{"formula": "ScGe3O6H3", "sg": "No. 160", "case": "at 3 GPa", "xc": "PBE0", "calculated band gap [eV]": 3.54}
{"formula": "C10H8N2S2", "sg": "No. 14", "xc": "rVV10", "calculated band gap [eV]": 2.62}
{"formula": "Cu2CdSnTe4", "sg": "Aem2", "xc": "HSE06", "calculated band gap [eV]": 0.00}
{"formula": "Sn3Te4", "sg": "No. 166", "xc": "rVV10", "calculated band gap [eV]": 0.00}
{"formula": "ordered Rb2Al2.5In0.5", "sg": "No. 44", "case": "biaxially strained by +2% in the (001) plane", "xc": "HSE06", "calculated band gap [eV]": 0.39}
{"formula": "SnPtS3Se", "sg": "No. 6", "xc": "rev-vdW-DF2", "calculated band gap [eV]": 0.59}
{"formula": "AuPb4P2", "sg": "C2/m", "xc": "rev-vdW-DF2", "calculated band gap [eV]": 0.00}
{"formula": "ordered Sr0.25Ca1.75Ni", "sg": "No. 1", "case": "biaxially strained by +4.5% in the (100) plane", "xc": "HSE12s", "calculated band gap [eV]": 0.00}
{"formula": "K2TaNbO6", "sg": "No. 123", "xc": "evGW0@r²SCAN", "calculated band gap [eV]": 2.93, "expt.": "KTa0.5Nb0.5O3 (alloy): band gap = 3.6 eV"}
{"formula": "α-CO", "sg": "P213", "xc": "r²SCAN+D3(BJ)", "calculated band gap [eV]": 6.44}
{"formula": "KIrS2", "sg": "No. 164", "xc": "WC", "calculated band gap [eV]": 1.18}
{"formula": "Zr2Sn2S7Se", "sg": "P3m1", "xc": "HISS", "calculated band gap [eV]": 1.68}